First-principles data

HSE06 run on ScTiTaO6 (P42nm) finished: optical dielectric constant = 4.95, refractive index (RI) = 2.22, refractive index anisotropy (Δn) = 0.121, below-bandgap Fresnel reflectance = 0.144, high-frequency polarizability α∞ = 13.8 Å³ per formula unit